Computed values

compound & case & theory & remark & IE of occupied level 37, numbered from the top with degenerate levels merged [eV] \\
\hline
gaseous Rh(hfac)(C2H4)2 & name: bis(ethylene)(hexafluoroacetylacetonato)rhodium & G0W0@ωB97X-D3(BJ)//ωB97X-D3(BJ) & not checked against measurements & 41.0 \\